Calculations on the (100) cubic Rb2Sn2O3 surface in #199 with r²SCAN yield an ionization potential of 3.3 eV. Calculations on CuVMoS4 in P21/c with HSE yield a calculated band gap of 0.8 eV. With r²SCAN, we obtain for the H interstitial (H(i)) in orthorhombic ordered Ba0.25Sr0.75Al2 in #25 a binding energy of one added H atom of 0.24 eV, a volume that one added H atom takes up of 3.5 Å³ and a change of the cell's net moment with one H atom added of 0.00 μB. Calculations on the (010) orthorhombic Zr2TiNi2 surface in #58 (spin polarization neglected) with r²SCAN yield a work function of 3.0 eV. Calculations on the (111) tetragonal TiTaMo4 surface in #123 with r²SCAN yield a surface energy of 3.0 J/m². With r²SCAN+rVV10, we obtain for the (01-18) rhombohedral W6OBr3Cl7 surface in #155 a surface energy of 1.4 J/m². Calculations on tetragonal NbGaSb in #129 with r²SCAN+rVV10 yield an energy of formation of -0.3 eV per atom. With r²SCAN, we obtain for monoclinic CaSi4O9 in #5 a density of 3.32 g/cm³, an energy above competing phases of 62 meV/atom and a cohesive energy of 6.36 eV/atom. With r²SCAN+rVV10, we obtain for orthorhombic KNaSr3Ir8Si8 in #65 a volume of 19 Å³ per atom. Calculations on the (101) orthorhombic Zn2PtO4 surface in #74 with r²SCAN yield a surface energy of 1.2 J/m². Calculations on NaBiV2O8 in C2/m with r²SCAN+U yield a calculated band gap of 1.9 eV. Calculations on the (11-20) hexagonal CaInN surface in #186 with r²SCAN yield a surface energy of 0.9 J/m². Calculations on monoclinic Cs8(SH)4(SeH)3F in #6 (spin polarization neglected) with r²SCAN+rVV10 yield a density of 3.89 g/cm³ and a cohesive energy of 2.99 eV/atom. Calculations on orthorhombic GaTi2VO8 in #51 with r²SCAN+rVV10 yield a volume of 10 Å³ per atom. Calculations on zircon-type LuVO4 in #141 with r²SCAN yield a density of 6.29 g/cm³, an energy above competing phases of -195 meV/atom and a cohesive energy of 6.64 eV/atom. In experiments on it, the density is 6.266 g/cm³ (zircon-type, single crystal, 296 K, X-ray density, single-crystal X-ray diffraction). Calculations on LiBaAl3N4 in Cm with r²SCAN+rVV10 yield a density of 4.35 g/cm³, an energy above competing phases of 59 meV/atom and a cohesive energy of 5.12 eV/atom.